Simulation summary

Al2CO (aluminum monoxycarbide) [No. 115], biaxial ε∥ = +1%, (001) plane by r²SCAN → average volume per atom 11.1 A^3/atom